Simulation summary

We ran r²SCAN+D3(BJ)-ATM on an orthorhombic SnAl<sub>2</sub>Sr<sub>3</sub>Ge(100) slab (Imm2) (film thickness 4.3 Å) and found that its mean density of states in a window of roughly ±0.2 eV centred on E<sub>F</sub> is 0.875 states/eV per atom. We ran DFT (PBEsol) on a potassium substitutional on strontium in tetragonal SnSr<sub>2</sub>O<sub>4</sub> (P4<sub>2</sub>/ncm) (1 out of 8) and found that its substitutional energy is 4.6 eV. When a (10-10)-oriented film of TiTl<sub>2</sub>LiCl<sub>6</sub> (thickness t ≈ 12 Å (ordered-cell indices), F substitution at the outermost Cl sites) is calculated with hybrid DFT (HSE06), the magnetic moment per atom is 0.1 μ_B/atom. We ran hybrid DFT (HSE06) on a neutral Mo-on-Ta antisite (site 1 of 2) in Ta2W2MoSi10 (Fmm2) (45-atom cell) and found that its mean density of states in a window of roughly ±0.4 eV centred on E<sub>F</sub> is 0.184 states/eV per atom. When cubic AlCuIrMg (F-43m) is calculated with vdW-DF-C09 (remark: doubtful: the k-mesh, or the interpolation on it, may be too coarse), the mean density of states in a window of roughly ±0.4 eV centred on E<sub>F</sub> is 0.370 states/eV per atom. When tetragonal Al<sub>2</sub>La<sub>3</sub>Mg (P4/mmm) is calculated with mBEEF, the mean density of states in a window of roughly ±0.2 eV centred on E<sub>F</sub> is 0.627 states/eV per atom. We ran hybrid DFT (HSE06) on a tetragonal UCs<sub>2</sub>O<sub>4</sub>(100) slab (I4/mmm) (film thickness 4.4 Å) and found that its surface energy is 0.4 J/m^2. We ran DFT (r2SCAN) on Br substituting for O (site 3 of 4) in NbVO5 (Pnma) (1 in 20) and found that its substitutional energy is 2.7 eV. When a magnesium substitutional on gold in trigonal Zn<sub>2</sub>Au<sub>2</sub>Ba<sub>3</sub>As<sub>4</sub> (P-3m1) (1 out of 6) is calculated with hybrid DFT (HSE06), the calculated HOMO-LUMO gap is 0.000 eV. When a neutral copper-on-manganese antisite in tetragonal MnCuTe<sub>2</sub> (P-4m2) (32-atom supercell, elemental reference states) is calculated with DFT (PBEsol), the formation energy is 0.0 eV. When a neutral vanadium-on-ruthenium antisite in tetragonal Ir<sub>6</sub>RuV (P4/mmm) (32-atom supercell, elemental reference states) is calculated with DFT (PBEsol), the formation energy is -1.9 eV. We ran DFT (r2SCAN) on a monoclinic AgBS<sub>2</sub>(100) slab (P2<sub>1</sub>) (film thickness 13.0 Å) (remark: doubtful: this method may have relaxed the cell to another structure than the given one) and found that its electron affinity (EA) is 3.8 eV. When a trigonal Ru<sub>3</sub>Nb<sub>2</sub>Ti(11-20) slab (P-3m1) (film thickness 6.6 Å) is calculated with r²SCAN+SOC (remark: doubtful: it includes the strain energy of another functional's geometry), the surface energy is 2.2 J/m^2. When a free-standing 2D crystal of triclinic CuC<sub>3</sub>NH<sub>4</sub>I (P-1) (2-layer stack) is calculated with r²SCAN+D3(BJ), the calculated band gap is 1.1 eV. We ran HSE12 on the (110) surface of Cs5AuBr4 (I4/mmm) (14.4 Å film) and found that its calculated band gap is 3.7 eV. When Ga substituting for Si in Ge5Si (P-6m2) (1 in 8) is calculated with hybrid DFT (HSE06), the calculated widest DOS gap near the Fermi level E<sub>F</sub> is 0.429 eV and the calculated HOMO-LUMO gap is 0.000 eV.